First-principles data

At the r2SCAN+D4 level, V₂Pt₃ (I4/mmm, no. 139) shows a volume of 14.3 Å³ per atom.